GGA-PBE gives a nanosheet of 1T-PtSSe (1-layer-thick film) (remark: doubtful) an electron affinity χ of 4.8 eV.